Computed values

| formula | case | functional | remark | result |
|---|---|---|---|---|
| clean (110) surface of tungsten | tricarbonyl(trimethylenemethane)ruthenium adsorbed on a full inhibitor layer of 3-hexyne (bound by hexyne → C6H9* + ½ H2; 3.4 per nm²), less one molecule per cell,, lateral cell area: 1.48 nm² | transition-state theory on optB88-vdW//r2SCAN+rVV10 | not checked against measurements; with estimated vibrations | Arrhenius activation energy of molecular desorption at 250 °C 1.07 eV; base-10 logarithm of the rate constant for desorption of the intact molecule in s⁻¹ at 150 °C 7.6; base-10 logarithm of the rate constant for desorption of the intact molecule in s⁻¹ at 250 °C 10.0; base-10 logarithm of the rate constant for desorption of the intact molecule in s⁻¹ at 350 °C 11.7 |
| amorphous Al2O3 with 7.2 OH per nm² | dichlorodimethylsilane adsorbed, 1.11 nm² cell | transition-state theory on rev-vdW-DF2//r2SCAN+rVV10 | not checked against measurements; one patch of a glass that a learned potential made; the slab has a lower form | Arrhenius activation energy of molecular desorption at 250 °C 0.70 eV; base-10 logarithm of the rate constant for desorption of the intact molecule in s⁻¹ at 150 °C 9.5; base-10 logarithm of the rate constant for desorption of the intact molecule in s⁻¹ at 250 °C 11.1; base-10 logarithm of the rate constant for desorption of the intact molecule in s⁻¹ at 350 °C 12.1; base-10 logarithm of the rate constant for desorption of the intact molecule in s⁻¹ at 450 °C 12.9 |
| a-SiO2 (4.1 OH/nm²) | SiCl4 adsorbed, lateral cell area: 1.45 nm² | transition-state theory on rev-vdW-DF2//r2SCAN+rVV10 | not checked against measurements; one patch of a glass that a learned potential made; the reference surface relaxed to a lower form; the slab has a lower form | Arrhenius activation energy of molecular desorption at 250 °C 0.43 eV; base-10 logarithm of the rate constant for desorption of the intact molecule in s⁻¹ at 150 °C 10.6; base-10 logarithm of the rate constant for desorption of the intact molecule in s⁻¹ at 250 °C 11.6; base-10 logarithm of the rate constant for desorption of the intact molecule in s⁻¹ at 350 °C 12.2; base-10 logarithm of the rate constant for desorption of the intact molecule in s⁻¹ at 450 °C 12.7 |
| AlN(0001) with three NH2 and one NH3 per four surface Al atoms | MoF6 adsorbed, lateral cell area: 1.00 nm² | transition-state theory on optB88-vdW//r2SCAN+rVV10 | not checked against measurements; includes a surface proton's move; the polar slab has an unscreened field | Arrhenius activation energy of molecular desorption at 250 °C 1.21 eV; base-10 logarithm of the rate constant for desorption of the intact molecule in s⁻¹ at 150 °C 4.9; base-10 logarithm of the rate constant for desorption of the intact molecule in s⁻¹ at 250 °C 7.7; base-10 logarithm of the rate constant for desorption of the intact molecule in s⁻¹ at 350 °C 9.6; base-10 logarithm of the rate constant for desorption of the intact molecule in s⁻¹ at 450 °C 10.9 |
| bare Ru(0001) | H2O adsorbed on a full inhibitor layer of bis(dimethylamino)dimethylsilane (bound by SiMe2(NMe2)2 → SiC6H17N2* + ½ H2; 1.9 per nm²), 1.57 nm² cell | transition-state theory on optB88-vdW//r2SCAN+rVV10 | r2SCAN+rVV10 missed its lab check on layers' densities and losses; the reference surface relaxed to a lower form | Arrhenius activation energy of molecular desorption at 250 °C 0.29 eV; base-10 logarithm of the rate constant for desorption of the intact molecule in s⁻¹ at 150 °C 11.5; base-10 logarithm of the rate constant for desorption of the intact molecule in s⁻¹ at 250 °C 12.2; base-10 logarithm of the rate constant for desorption of the intact molecule in s⁻¹ at 350 °C 12.6; base-10 logarithm of the rate constant for desorption of the intact molecule in s⁻¹ at 450 °C 12.9 |
| bare TiN(100) | WF6 adsorbed on a full inhibitor layer of aniline (bound by aniline → C6H6N* + ½ H2; 4.5 per nm²), less one molecule per cell,, 1.78 nm² cell | transition-state theory on r2SCAN+rVV10 | not checked against measurements; it binds more strongly between the inhibitors; the adsorbed precursor is ionized, so this holds only at about one per cell; with estimated vibrations | Arrhenius activation energy of molecular desorption at 400 °C 0.59 eV; lg(A/s⁻¹) for desorption of the undissociated molecule, T = 400 °C 15.5; base-10 logarithm of the rate constant for desorption of the intact molecule in s⁻¹ at 250 °C 9.7; base-10 logarithm of the rate constant for desorption of the intact molecule in s⁻¹ at 400 °C 11.1; base-10 logarithm of the rate constant for desorption of the intact molecule in s⁻¹ at 550 °C 11.8 |
| Cu2O(100) with a bridging OH density of 5.6 nm⁻², as a model of the native oxide on Cu | tetrakis(ethylmethylamido)hafnium adsorbed, lateral cell area: 1.43 nm² | transition-state theory on optB88-vdW//r2SCAN+rVV10 | not checked against measurements | Arrhenius activation energy of molecular desorption at 250 °C 1.44 eV; base-10 logarithm of the rate constant for desorption of the intact molecule in s⁻¹ at 150 °C 4.6; base-10 logarithm of the rate constant for desorption of the intact molecule in s⁻¹ at 250 °C 7.9; base-10 logarithm of the rate constant for desorption of the intact molecule in s⁻¹ at 350 °C 10.1; base-10 logarithm of the rate constant for desorption of the intact molecule in s⁻¹ at 450 °C 11.7 |
| OH-terminated a-WO3 (4.1 OH/nm²) as a model for tungsten native oxide | tetrakis(dimethylamido)hafnium adsorbed on a full inhibitor layer of bis(dimethylamino)dimethylsilane (bound by SiMe2(NMe2)2 + 2 H* → SiC4H13N* + C2H7N; 2.0 per nm²), lateral cell area: 1.46 nm² | transition-state theory on optB88-vdW//r2SCAN+rVV10 | not checked against measurements; one patch of a glass that a learned potential made; other bonds change too; with estimated vibrations | Arrhenius activation energy of molecular desorption at 250 °C 0.89 eV; base-10 logarithm of the rate constant for desorption of the intact molecule in s⁻¹ at 150 °C 8.5; base-10 logarithm of the rate constant for desorption of the intact molecule in s⁻¹ at 250 °C 10.5; base-10 logarithm of the rate constant for desorption of the intact molecule in s⁻¹ at 350 °C 11.9 |
| a-TiO2 (4.1 OH/nm²) | MoO2Cl2 adsorbed, lateral cell area: 1.46 nm² | transition-state theory on ωB97M-V//r2SCAN+rVV10 | not checked against measurements; one patch of a glass that a learned potential made | Arrhenius activation energy of molecular desorption at 250 °C 1.19 eV; base-10 logarithm of the rate constant for desorption of the intact molecule in s⁻¹ at 150 °C 4.2; base-10 logarithm of the rate constant for desorption of the intact molecule in s⁻¹ at 250 °C 7.0; base-10 logarithm of the rate constant for desorption of the intact molecule in s⁻¹ at 350 °C 8.8; base-10 logarithm of the rate constant for desorption of the intact molecule in s⁻¹ at 450 °C 10.1 |
| NH2/NH-terminated amorphous Si3N4 (4.3 NH2/nm², 4.3 NH/nm²) | RuO4 adsorbed on a full inhibitor layer of trichloro(propyl)silane (bound by Si(nPr)Cl3 + H* → SiC3H7Cl2* + HCl; 2.6 per nm²), lateral cell area: 1.16 nm² | transition-state theory on optB88-vdW//r2SCAN+rVV10 | not checked against measurements; one patch of a glass that a learned potential made; the slab has a lower form; with estimated vibrations | Arrhenius activation energy of molecular desorption at 250 °C 0.42 eV; base-10 logarithm of the rate constant for desorption of the intact molecule in s⁻¹ at 150 °C 10.4; base-10 logarithm of the rate constant for desorption of the intact molecule in s⁻¹ at 250 °C 11.4; base-10 logarithm of the rate constant for desorption of the intact molecule in s⁻¹ at 350 °C 12.0 |
| bare Cu(111) | methanethiol adsorbed, 0.88 nm² cell | transition-state theory on optB88-vdW//r2SCAN+rVV10 | not checked against measurements | Arrhenius activation energy of molecular desorption at 250 °C 0.61 eV; base-10 logarithm of the rate constant for desorption of the intact molecule in s⁻¹ at 150 °C 8.7; base-10 logarithm of the rate constant for desorption of the intact molecule in s⁻¹ at 250 °C 10.1; base-10 logarithm of the rate constant for desorption of the intact molecule in s⁻¹ at 350 °C 11.0; base-10 logarithm of the rate constant for desorption of the intact molecule in s⁻¹ at 450 °C 11.7 |
| hydroxylated ZrO2(-111) in the monoclinic phase, with 4.5 bridging OH/nm² | tetrakis(dimethylamido)zirconium adsorbed, lateral cell area: 1.33 nm² | transition-state theory on r2SCAN+rVV10 | not checked against measurements; includes a rearrangement of the surface | Arrhenius activation energy of molecular desorption at 250 °C 2.92 eV; lg(A/s⁻¹) for desorption of the undissociated molecule, T = 250 °C 25.5; base-10 logarithm of the rate constant for desorption of the intact molecule in s⁻¹ at 150 °C -9.2; base-10 logarithm of the rate constant for desorption of the intact molecule in s⁻¹ at 250 °C -2.6; base-10 logarithm of the rate constant for desorption of the intact molecule in s⁻¹ at 350 °C 1.9; base-10 logarithm of the rate constant for desorption of the intact molecule in s⁻¹ at 450 °C 5.2 |
| a-Si2N2O with NH2, OH and NH surface densities of 1.7, 3.4 and 3.4 nm⁻² | MoF6 adsorbed, lateral cell area: 1.18 nm² | transition-state theory on optB88-vdW//r2SCAN+rVV10 | not checked against measurements; includes a surface proton's move; one patch of a glass that a learned potential made; the slab has a lower form | Arrhenius activation energy of molecular desorption at 250 °C 1.07 eV; base-10 logarithm of the rate constant for desorption of the intact molecule in s⁻¹ at 150 °C 5.8; base-10 logarithm of the rate constant for desorption of the intact molecule in s⁻¹ at 250 °C 8.2; base-10 logarithm of the rate constant for desorption of the intact molecule in s⁻¹ at 350 °C 9.9; base-10 logarithm of the rate constant for desorption of the intact molecule in s⁻¹ at 450 °C 11.0 |
| a-HfO2 (6.7 OH/nm²) | tetrakis(dimethylamido)hafnium adsorbed on a full inhibitor layer of (diethylamino)trimethylsilane (bound by SiMe3(NEt2) + H* → SiC3H9* + C4H11N; 2.5 per nm²), lateral cell area: 1.19 nm² | transition-state theory on ωB97M-V//r2SCAN+rVV10 | not checked against measurements; one patch of a glass that a learned potential made; with estimated vibrations | Arrhenius activation energy of molecular desorption at 250 °C 0.90 eV; base-10 logarithm of the rate constant for desorption of the intact molecule in s⁻¹ at 150 °C 8.3; base-10 logarithm of the rate constant for desorption of the intact molecule in s⁻¹ at 250 °C 10.4; base-10 logarithm of the rate constant for desorption of the intact molecule in s⁻¹ at 350 °C 11.8 |
| a-Ta2O5 (4.7 OH/nm²) | MoCl5 adsorbed on a full inhibitor layer of bis(dimethylamino)dimethylsilane (bound by SiMe2(NMe2)2 + H* → SiC4H12N* + C2H7N; 3.1 per nm²), less one molecule per cell,, lateral cell area: 1.27 nm² | transition-state theory on HSE06-D3(BJ)//r2SCAN+rVV10 | not checked against measurements; one patch of a glass that a learned potential made; the adsorbed precursor is ionized, so this holds only at about one per cell; the slab has a lower form; with estimated vibrations | Arrhenius activation energy of molecular desorption at 400 °C 0.80 eV; base-10 logarithm of the rate constant for desorption of the intact molecule in s⁻¹ at 250 °C 8.8; base-10 logarithm of the rate constant for desorption of the intact molecule in s⁻¹ at 400 °C 10.5; base-10 logarithm of the rate constant for desorption of the intact molecule in s⁻¹ at 550 °C 11.6 |
| clean (110) surface of molybdenum | MoO2Cl2 adsorbed on a full inhibitor layer of benzenethiol (bound by PhSH → C6H5* + S* + ½ H2; 2.0 per nm²), less one molecule per cell,, lateral cell area: 1.54 nm² | transition-state theory on r2SCAN+rVV10 | not checked against measurements; with estimated vibrations | Arrhenius activation energy of molecular desorption at 400 °C 5.23 eV; lg(A/s⁻¹) for desorption of the undissociated molecule, T = 400 °C 18.2; base-10 logarithm of the rate constant for desorption of the intact molecule in s⁻¹ at 250 °C -32.2; base-10 logarithm of the rate constant for desorption of the intact molecule in s⁻¹ at 400 °C -21.0; base-10 logarithm of the rate constant for desorption of the intact molecule in s⁻¹ at 550 °C -13.8 |